Calculated properties

With DFT-PBEsol, we obtain for a sheet of MnS2 (remark: not the ground state) a magnetic moment of 0.94 μB per atom. With DFT-PBEsol, we obtain for ordered Cd$_{0.25}$Mg$_{0.25}$Zn$_{0.5}$Se [P3m1] a bulk modulus of 56 GPa. Calculations on PtPdTe$_{2}$Se$_{2}$ [P2] (2/2 SL) with DFT-PBEsol yield a volume of 22.0 Å³ per atom. Calculations on a two-dimensional crystal of ZrSSe with PBE+D3(BJ) yield an ionization energy of 5.76 eV. With DFT-PBEsol, we obtain for SrCaScReO$_{6}$ [F$\bar{4}$3m] (1/1 SL) a density of states within about 0.4 eV of the Fermi level of 0.386 states/eV per atom. With hybrid DFT (HSE06), we obtain for a sheet of InSe (two layers, turned 180°, Se over Se) an electron affinity of 4.21 eV. With DFT-PBEsol, we obtain for Ge2SnSiO8 [P1] (2 + 2 superlattice) a mean distance from Sn to its 4 nearest neighbours of 1.946 Å. With DFT (LDA), we obtain for Zr3CN [R3m] a calculated band gap of 0.00 eV.